Simulation summary

Task: estimate the DFT-LDA result for MnIn in P4/mmm.
Answer: total magnetic moment per atom 1.3 μB per atom